Computed values

2H-molybdenum diselenide, Pd(Mo)
functional: r2SCAN+rVV10
remark: this charge state isn't settled
nearest-neighbour Pd–Se distance, charge state +1: 2.43 Å
Pd dopant offset from the lattice site at q = +1: 0.52 Å

B1 lead selenide, Pd(Pb)
functional: r2SCAN+rVV10
remark: this charge state isn't settled
nearest-neighbour Pd–Se distance, charge state 0: 2.57 Å
Pd dopant offset from the lattice site at q = 0: 0.01 Å
nearest-neighbour Pd–Se distance, charge state -2: 2.54 Å
Pd dopant offset from the lattice site at q = -2: 1.60 Å